First-principles data

Task: estimate the r²SCAN+rVV10 result for Sc3InS6 (I41/amd) (metal: Al, role: anode).
Answer: mean discharge potential against aluminum with a lower cut-off of 0.05 V 0.34 V, Al storage capacity down to 0.05 V 243 mAh/g and volume change on Al uptake down to 0.05 V 0.00 %